compound & space group & system & theory & E$_{form}$ [eV] \\
\hline
ZrCoBi & F-43m & neutral Bi-on-Co antisite, 24-atom cell, from the pure elements & r2SCAN meta-GGA & 7.3 \\